WGe2 [No. 139], (110) surface plane, 7.0 Å film; PBEsol; mean nearest-neighbour (NN) spacing: 2.576 Å; slab thickness d between the centres of the outermost atoms: 4.929 Å; shortest interatomic distance d_min: 2.538 Å